First-principles data

compound & symmetry & system & method & remark & result \\
\hline
rhombohedral LiNbO$_{3}$ & R3c & In$_\text{Li}$ & r2SCAN & - & d$_{NN}$(In–O) at q = +2 2.07 angstrom; In dopant offset from the lattice site at q = +2 0.11 angstrom \\
tetragonal BaTiO3 & P4mm & In on Ba's site & DD-RSH-CAM & the perfect host is probably unstable at 0 K & d$_{NN}$(In–O) at q = +1 2.12 angstrom; In dopant offset from the lattice site at q = +1 0.89 angstrom; d$_{NN}$(In–O) at q = 0 2.24 angstrom; In dopant offset from the lattice site at q = 0 0.69 angstrom; d$_{NN}$(In–O) at q = -1 2.64 angstrom; In dopant offset from the lattice site at q = -1 0.20 angstrom \\
orthorhombic HfZrO$_{4}$ & Cmmm & In$_\text{Hf}$ & DD-RSH-CAM & this charge state isn't settled & d$_{NN}$(In–O) at q = -3 2.15 angstrom; In dopant offset from the lattice site at q = -3 0.00 angstrom \\
ceria (CeO$_{2}$) & Fm$\bar{3}$m & In$_\text{Ce}$ & DD-RSH-CAM & this charge state isn't settled & d$_{NN}$(In–O) at q = +3 2.07 angstrom; In dopant offset from the lattice site at q = +3 0.59 angstrom \\
MgAl$_{2}$O$_{4}$ spinel & - & In$_\text{Mg}$ & DD-RSH-CAM & - & d$_{NN}$(In–O) at q = +1 2.00 angstrom; In dopant offset from the lattice site at q = +1 0.00 angstrom; d$_{NN}$(In–O) at q = 0 2.09 angstrom; In dopant offset from the lattice site at q = 0 0.00 angstrom; d$_{NN}$(In–O) at q = -1 2.20 angstrom; In dopant offset from the lattice site at q = -1 0.01 angstrom \\
orthorhombic ZrO$_{2}$ & Pca2$_{1}$ & In$_\text{Zr}$ & r2SCAN & - & d$_{NN}$(In–O) at q = +1 2.03 angstrom; In dopant offset from the lattice site at q = +1 0.29 angstrom; d$_{NN}$(In–O) at q = 0 2.13 angstrom; In dopant offset from the lattice site at q = 0 0.10 angstrom; d$_{NN}$(In–O) at q = -1 2.08 angstrom; In dopant offset from the lattice site at q = -1 0.05 angstrom \\
wurtzite ZnO & P6$_{3}$mc & In$_\text{Zn}$ & DD-RSH-CAM & - & d$_{NN}$(In–O) at q = +1 2.03 angstrom; In dopant offset from the lattice site at q = +1 0.02 angstrom \\
HfSiO4 & I41/amd & In on Hf's site & DD-RSH-CAM & this charge state isn't settled & d$_{NN}$(In–O) at q = -2 2.27 angstrom; In dopant offset from the lattice site at q = -2 0.00 angstrom; d$_{NN}$(In–O) at q = -3 2.16 angstrom; In dopant offset from the lattice site at q = -3 0.16 angstrom \\